{"compound": "diamond cubic Si", "system": "Al–S complex (Al_Si–S_Si), charge 0, spin 1/2, about Cs symmetry, nucleus: Si with 4 Si at 2.35 to 2.36 Å, 3.66 Å from the atom with the most spin", "method": "DD-PBE0 on HSE06 geometries", "remark": "the isotropic part lacks core polarization", "A_iso(²⁹Si) [MHz]": -18.1, "²⁹Si anisotropic hyperfine parameter b (with A∥ = a + 2b) [MHz]": -1.16}